Q: What does DFT (PBE) give for MgAg2La intermetallic [Fm-3m]?
A: The near-Fermi-level density of states (DOS, window half-width ≈ 0.2 eV) is 0.887 states/eV per atom and the ⟨vF⟩ is 4.153 10⁵ m/s.